{"formula": "reaction Ru(hfac)2(CO)2* → Ru(hfac)2(CO)* + CO* on Ru(0001) precovered with 0.6 hfac per nm²", "case": "1.59 nm² cell, hfac: hexafluoroacetylacetonate", "xc": "harmonic transition-state theory on rev-vdW-DF2", "remark": "this method missed its lab check on clean surfaces' barriers; any barrier to entering the layer is left out; may be too fast, as any rise to the separated fragments isn't counted", "log10(sr) at 300 °C, with sr the reactive sticking coefficient without blocking by the layer": 0.0}
{"formula": "surface reaction (CH₃)₃CNH₂* → (CH₃)₃CNH* + H* over Mo(110) in the presence of 2.3 adsorbed acac groups per nm²", "case": "1.75 nm² cell, acac: acetylacetonate", "xc": "harmonic transition-state theory on optB88-vdW//rev-vdW-DF2", "remark": "the same calculation in rev-vdW-DF2 missed its lab check on clean surfaces' barriers; the layer has a lower arrangement that the search missed; the barrier may be too high, as the path starts above the reactants' lowest state; any barrier to entering the layer is left out; may be too fast, as any rise to the separated fragments isn't counted", "log10(sr) at 300 °C, with sr the reactive sticking coefficient without blocking by the layer": -5.7}